Calculated properties

With GGA-PBEsol, we obtain for the band of the O-H stretch of weakly hydrogen-bonded OH bonded to B (one mode per cell) at the reacting site before the step B-O-H* + HfCl4 → B-O-HfCl3* + HCl (earlier: BCl3 binds at O-H and loses Cl as HCl, then H2O replaces the grafted group's Cl with OH, releasing HCl (twice)) on hydroxylated (101) face of α-cristobalite SiO₂ with 4.9 OH nm⁻² present as single silanols (cell area 1.6 nm²) (remark: such values missed their lab check in r2SCAN+rVV10) a harmonic wavenumber of 3593 cm-1.